{"formula": "Ba2Zn2P3", "sg": "C2/m", "xc": "r2SCAN+rVV10", "mean atoms-in-molecules (AIM) charge on Ba [e]": 1.31, "mean atoms-in-molecules (AIM) charge on Zn [e]": 0.55, "mean atoms-in-molecules (AIM) charge on P [e]": -1.25}
{"formula": "Sr6Ni5O15", "sg": "R32", "xc": "r2SCAN+U", "mean atoms-in-molecules (AIM) charge on Sr [e]": 1.64, "mean atoms-in-molecules (AIM) charge on Ni [e]": 1.44, "mean atoms-in-molecules (AIM) charge on O [e]": -1.13}